Simulation summary

r²SCAN+rVV10 run on Cl-covered Si(100) at 13.5 Cl atoms/nm², starting from the clean p(2×2) buckled-dimer surface, 1.18 nm² cell (remark: a rebuilt layer, which a real surface needn't reach; this method missed its lab check on level shifts) finished: ΔV_vac relative to the unmodified surface, referenced to the bulk-like potential in the slab interior = 0.69 eV
LAK on r²SCAN geometries run on SnO₂:Ce (P42/mnm, 2.08% of Sn sites, [Ce] = 5.7×10²⁰ cm⁻³), periodic array of neutral dopants, at the undoped r2SCAN lattice, no spin-orbit coupling (remark: not checked against measurements) finished: mean energy of the second-lowest Ce f level in the conduction band (above the valence band edge) = 3.01 eV, bottom of the second-lowest Ce f level in the conduction band (above the valence band edge) = 2.76 eV, top of the second-lowest Ce f level in the conduction band (above the valence band edge) = 3.47 eV, filling of the second-lowest Ce f level in the conduction band = 0.0 %, share on Ce of the second-lowest Ce f level in the conduction band = 91 %
r²SCAN ΔSCF on HSE06 geometries run on SiO2 on Si(001) (model 2), Si atom (bonded to 1 H at 1.48 Å, 1 O at 1.62 Å and 2 Si at 2.30 to 2.31 Å; bonded to the added H; 2.3 Å into the Si from the interface) at a regular Si-Si bond with added H (charge 0; spin moment 1 μB; 1.8 Å into the Si from the interface) in a stack (remark: atoms' shifts narrowly missed their lab check; one small model of the interface; the mean of any spin-split line; atoms move off their sites; the passivant doesn't stay bonded at the defect; the named bond stays whole, and another breaks; the frozen core made Si's shifts 12% too large in test molecules) finished: Si 2p binding energy shift with respect to the same atom without the defect = -0.36 eV
RPBE + transition-state theory with r²SCAN vibrations run on TiSi in #62, Ti_Si–V_Si defect complex (remark: the same calculation in r2SCAN missed its lab check on diffusion in compounds; a lower path may exist; uses lower magnetic states in which it wasn't relaxed) finished: log10 of the defect diffusion coefficient along the c axis in cm²/s at 300 °C = -25.2